3C-SiC (space group F-43m), Mg on C's site by r2SCAN meta-GGA (remark: this charge state isn't settled) -> μ_Mg in the PAW sphere at defect charge state q = +3 0.04 μB, μ_Mg in the PAW sphere at defect charge state q = +1 0.04 μB